Simulation summary

[r²SCAN+rVV10] shorted PbTiO3-based FeCAP (P4mm phase, (001) orientation) with Pt(001) electrodes, 17 cation planes thick, ending in PbO, at -1% biaxial strain, fcc Pt strained to fit the film, abrupt single-domain model, at the interface that the polarization points toward (remark: not checked against measurements): areal density of contacts from the film's Pb to the electrode's Pt = 6.8 per nm², shortest length of contacts from the film's Pb to the electrode's Pt = 2.65 Å, mean length of contacts from the film's Pb to the electrode's Pt = 2.65 Å